First-principles data

At the HSE06 hybrid DFT level, the (101) surface of Zr5Al3 (I4/mcm) (12.0 Å film) shows a density of states within about 0.2 eV of the Fermi energy of 0.822 states/eV per atom.